Calculated properties

Pd₆FeCoAg₄ in I4/mmm was studied in HSE06 (remark: not the ground state), where its density of states within about 0.4 eV of the Fermi level equals 0.328 states/eV per atom, its spin polarisation near the Fermi level equals -29.39 %, its largest spin moment on one atom equals 3.786 μB and its energy of mixing from Pd3FeAg2 and Pd3CoAg2 in the P4/mmm structure equals -34.23 meV/atom. AlB2-type LuB2 in P6/mmm was studied in HISS, where its density of states within about 0.4 eV of the Fermi level equals 0.205 states/eV per atom. SrCu₂O₃ in Pmmn ([001] axis strained by -1.5%, remaining dimensions unchanged) was studied in r²SCAN, where its density of states within about 0.4 eV of the Fermi level equals 0.296 states/eV per atom, its energy relative to the unstrained cell equals 1.047 meV/atom and its uniaxial stress, positive in tension equals -1.699 GPa. Sn₅PbC₄Ge₂ in P1 was studied in LDA, where its density of states within about 0.4 eV of the Fermi level equals 0.073 states/eV per atom and its energy of mixing from Pb3C2Ge and Sn3C2Ge in the Imm2 structure equals 2.847 meV/atom. Ta₃ZrTi₂N₆ in P4/mmm was studied in r2SCAN+SOC, where its density of states within about 0.4 eV of the Fermi level equals 0.421 states/eV per atom. ZrTa₃SiGe₃Te₄ in Cm was studied in PBEsol, where its density of states within about 0.4 eV of the Fermi level equals 0.414 states/eV per atom. Within PBEsol, Ti₃NbAl₂Ru₆ in C2/m is found to have a density of states within about 0.4 eV of the Fermi level of 0.379 states/eV per atom, a shear modulus (Hill average) of 115.7 GPa, a Young's modulus (Hill average) of 298.2 GPa, a highest zone-centre vibration of the computed cell of 335.6 cm⁻¹, an energy of mixing from TiNbRu2 and TiAlRu2 in the P4/mmm structure of -66.64 meV/atom and a Poisson's ratio (Hill average) of 0.289. Within PBEsol, ordered Ta₁.₅Nb₂.₅Pt in Amm2 is found to have a density of states within about 0.4 eV of the Fermi level of 1.011 states/eV per atom, a highest zone-centre vibration of the computed cell of 224.9 cm⁻¹ and an energy of mixing from Nb4Pt and Ta4Pt in the Fmmm structure of 1.333 meV/atom.